Simulation summary

| crystal | space group | case | theory | remark | result |
|---|---|---|---|---|---|
| CsRbPtCl₃Br₃ | R3m, No. 160 | - | r2SCAN+D3(BJ) | doubtful: it includes the strain energy of another functional's geometry | energy relative to the composition-weighted average of Rb₂PtCl₃Br₃ and Cs₂PtCl₃Br₃ in their R3m forms 2.695 meV/atom |
| LaTi₂TaO₈(100) surface | I4̄m2, No. 119 | 3.5 Å thick | PET-OMat-S (machine-learned potential) | - | surface energy per unit area 0.57 J/m2 |
| Mg₅Al₃ | Amm2, No. 38 | - | SevenNet-l3i5 (machine-learned potential) | - | ΔE_f 0.01 eV atom⁻¹ |
| Hf3N2 | R3m | (11-20) surface, 8.0 Å film | SevenNet-0 (machine-learned potential) | - | surface energy per unit area 1.48 J/m2 |
| BiSb₃Te₆ | - | Sb_Te (q = 0) (site 4 of 6) in a sheet, 20-atom supercell, elemental reference states | PBEsol | - | E_f 1.02 eV |
| 2H-WTe₂ | P6₃/mmc, No. 194 | two-dimensional (2D) nanosheet, 3L | LDA | doubtful | effective mass of electrons 0.31 m₀ |
| Pt2Si3 | P63/mmc | (0001) surface, 12.1 Å film | r²SCAN | - | surface energy per unit area 1.27 J/m2 |
| Hg₃B₂O₆ | R3̄c, No. 167 | two-dimensional (2D) nanosheet, 1 monolayer | PBE+D3(BJ) | - | CBM depth below vacuum 3.09 eV |
| Au₄Al | R3̄m, No. 166 | In_Al, 1 of 7 replaced | PBEsol | - | ΔE_sub 1.03 eV |
| GeSb₂Te₄ | R3m, No. 160 | two-dimensional (2D) nanosheet, 1 monolayer | RPBE | - | calculated smallest valence-to-conduction band gap at the same k-point 0.560 eV |
| ordered MgGe₀.₅Si₀.₅N₂ | Pc, No. 7 | - | PBEsol | - | a 5.086 Å; cell length b 5.387 Å; c 8.275 Å; D_calc 3.806 g/cm³; mean nearest-neighbour (NN) spacing 1.843 Å; conventional unit-cell parameter β 127.8 degrees |
| 2H-SnS₂ | - | two-dimensional (2D) nanosheet, 1 monolayer | MACE-MPA-0+D3(BJ) (machine-learned potential) | - | energy of cleavage 0.37 J/m2 |
| CsK | P4/mmm | (110) surface, 12.2 Å film | PBEsol | - | workfunction 2.25 eV |
| ordered Cd₀.₅Hg₀.₅CaS₂ | P3m1, No. 156 | Cl_S (next to 1 Ca and 3 Cd), 1 of 16 replaced | PBE | - | calculated max. energy gap near E_F 0.611 eV; calculated E_LUMO − E_HOMO 0.000 eV |
| zinc blende BeTe(110) surface | - | 11.9 Å thick | LDA | - | valence band maximum below the vacuum level 5.49 eV |
| Hf₂VCN₂(010) surface | Imm2, No. 44 | 6.6 Å thick | PBEsol | - | net spin moment 0.07 Bohr magnetons per atom |
| Y2O2Te | I4/mmm | (100) surface, 7.8 Å film | r²SCAN | - | calculated smallest valence-to-conduction band gap at the same k-point 1.123 eV |
| VMoS₂Se₂ | P3m1, No. 156 | - | PBE+D3(BJ) | - | a 3.213 Å; c 12.14 Å |
| ordered In₀.₂₅Ga₀.₂₅Al₀.₅N(100) surface | I4̄, No. 82 | 6.8 Å thick | PBE0@PBE | - | CBM depth below vacuum 4.04 eV |
| orthorhombic Mo₂NiB₂ | - | - | LDA | - | ΔE_f -0.54 eV atom⁻¹ |
| Y₂ScAlO₆ | P6̄m2, No. 187 | V_O (q = 0) (next to 3 Sc), 30-site supercell | LDA | - | calculated max. energy gap near E_F 1.651 eV; calculated E_LUMO − E_HOMO 0.652 eV |
| B20 CoSi | - | Fe_Co, 1 of 16 replaced | PBE | doubtful: the moment doesn't fit the electron count, so bands are partly filled on this k-mesh | total magnetization of the cell 0.579 μ_B; maximum spin magnetic moment on a single atom 0.274 μ_B |
| GeSi₂(100) surface | I4̄m2, No. 119 | 5.9 Å thick hydrogen-passivated film | PBE | - | CBM depth below vacuum 3.31 eV |
| Si₅CGe₄ | R3m, No. 160 | - | PET-OMAD-S (machine-learned potential) | - | ΔE_f 0.21 eV atom⁻¹ |